Simulation summary

A15 SnV<sub>3</sub>, +1% (001) biaxial strain; DFT-r2SCAN (remark: without LO-TO splitting); highest zone-center phonon frequency: 265 cm⁻¹
Sc<sub>2</sub>N (space group P6<sub>3</sub>mc); OFR2; density of states within about 0.2 eV of the Fermi level: 0.727 states/eV per atom